1. fully H-terminated diamond(111), one H per top-layer C, C atom (in C3H9Si; bonded to 3 H and Si; one of 3 alike) of the adsorbed product of the step C-H* + SiMe3(NMe2) → C-SiMe3* + HNMe2, surface coverage 1.14 nm⁻²: r2SCAN+rVV10 (remark: the product may have lower forms) shortest bond length C-H 1.09 Å, longest bond length C-H 1.10 Å, bond length C-Si 1.90 Å, height above the adsorbate-free surface's top heavy atom 3.1 Å
2. bare Co(0001), C atom (bonded to 3 H and C) of intact adsorbed EtI, coverage 1.19 per nm²: r2SCAN+rVV10 (remark: at best metastable, as a reacted form is lower) shortest bond length C-H 1.09 Å, longest bond length C-H 1.10 Å, bond length C-C 1.50 Å, height above the adsorbate-free surface's top heavy atom 3.7 Å
3. OH-terminated α-cristobalite SiO₂(101) bearing 4.9 single Si–OH groups per square nanometer, C atom (in C4H13N2OV; bonded to 3 H and N; one of 4 alike) of the adsorbed product of the step O-V(NMe2)3* + H2O → O-V(NMe2)2(OH)* + HNMe2 (earlier: V(NMe2)4 binds at O-H and loses NMe2 as HNMe2), surface coverage 0.61 nm⁻²: r2SCAN+rVV10 (remark: the product may have lower forms) shortest bond length C-H 1.09 Å, longest bond length C-H 1.10 Å, bond length C-N 1.45 Å, height above the adsorbate-free surface's top heavy atom 1.8 Å
4. clean β-Ga₂O₃(010) surface, C atom (in C2H6N; bonded to 3 H and N; one of 2 alike) of reacted SiMe2(NMe2)2 (split into C4H12NSi (on Ga and O) and C2H6N (on Ga)), surface coverage 0.73 nm⁻²: r2SCAN+rVV10 (remark: the surface is metastable, as it has a lower form; other products may be lower) shortest bond length C-H 1.09 Å, longest bond length C-H 1.10 Å, bond length C-N 1.49 Å, height above the adsorbate-free surface's top heavy atom 2.2 Å
5. bare Rh(111) slab, C atom (in CH3; bonded to 3 H, and to 2 Rh of the surface) of the adsorbed product of the step AlMe3 → AlMe2* + Me*, surface coverage 1.01 nm⁻²: r2SCAN+rVV10 (remark: the product may have lower forms) shortest bond length C-H 1.09 Å, longest bond length C-H 1.16 Å, shortest bond length C-Rh (to the surface) 2.12 Å, longest bond length C-Rh (to the surface) 2.35 Å, height above the adsorbate-free surface's top heavy atom 1.9 Å
6. amorphous Ta₂O₅ with a surface OH density of 4.7 nm⁻², C atom (in C6H19N3OTa; bonded to 3 H and N; one of 6 alike) of the adsorbed product of the step O-Ta(NMe2)4* + H2O → O-Ta(NMe2)3(OH)* + HNMe2 (earlier: Ta(NMe2)5 binds at O-H and loses NMe2 as HNMe2), surface coverage 0.79 nm⁻²: r2SCAN+rVV10 (remark: one small patch, and a learned potential made the glass; the surface is metastable, as it has a lower form; the product may have lower forms) shortest bond length C-H 1.09 Å, longest bond length C-H 1.10 Å, bond length C-N 1.46 Å, height above the adsorbate-free surface's top heavy atom 1.3 Å
7. clean C54-TiSi₂(001), C atom (bonded to 3 H and N; C-N 1.44 Å) of intact adsorbed SiH(NMe2)3, surface coverage 0.64 nm⁻²: r2SCAN+rVV10 (remark: the thin slab distorts; the surface is metastable, as it has a lower form) shortest bond length C-H 1.09 Å, longest bond length C-H 1.12 Å, height above the adsorbate-free surface's top heavy atom 2.8 Å
8. Ru(0001), with a quarter layer of O in hcp hollows (2×2), C atom (in a molecule with no bond to the surface; bonded to 3 H and Si; 1.5 Å above the adsorbate-free surface's top heavy atom) of intact adsorbed SiMe3(OMe), coverage 0.99 per nm²: r2SCAN+rVV10 shortest bond length C-H 1.09 Å, longest bond length C-H 1.12 Å, bond length C-Si 1.86 Å